{"formula": "monoclinic Ga2Ru2Y2C", "sg": "C2/m, no. 12", "xc": "r2SCAN", "ρ × λ (worst axis) [×10⁻¹⁶ Ω m²]": 46.3}
{"formula": "orthorhombic BiRu2Sc6", "sg": "Immm, no. 71", "xc": "r2SCAN", "⟨ε_2^inter⟩ (800–2500 nm)": 36}
{"formula": "orthorhombic V2TaMnO8", "sg": "Cmmm, no. 65", "xc": "r2SCAN+U", "hole effective mass along [001] [m_0]": 1.2, "hole effective mass along the b axis [m_0]": 1.2, "hole mass along the a-axis [m_0]": 27}
{"formula": "tetragonal ScCu2Bi2O4Te2", "sg": "I4/mmm, no. 139", "xc": "r2SCAN+rVV10", "cell volume per atom [A^3/atom]": 17.3}
{"formula": "monoclinic TiZrCa2O6", "sg": "P21/c, no. 14", "xc": "r2SCAN", "electron effective mass m_n* (density of states) [m_0]": 1.3, "N_C (300 K) [per cm³]": 3.9e+19, "spacing of the two lowest CBs [eV]": 0.04, "hole mass [m_0]": 3.6, "hole DOS mass m_dh [m_0]": 5.7, "effective density of states at the valence band edge at room temperature [per cm³]": 3.4e+20}
{"formula": "orthorhombic ZnNiCa", "sg": "Imma, no. 74", "xc": "r2SCAN", "distance between the nearest nickel and zinc atoms [Å]": 2.61, "distance between the nearest calcium and nickel atoms [Å]": 2.96}
{"formula": "Na2CaHgF6", "sg": "R3", "xc": "r2SCAN shifted to the HSE06 gap", "refractive index n (λ → ∞)": 1.48, "high-frequency dielectric constant": 2.18, "n at 589 nm": 1.49, "zero-frequency electronic birefringence Δn(0)": 0.012, "birefringence at a wavelength of 589 nm": 0.013, "Abbe number": 55}
{"formula": "cubic SnNiS", "sg": "P213, no. 198", "xc": "r2SCAN", "cell volume per atom [A^3/atom]": 17.0}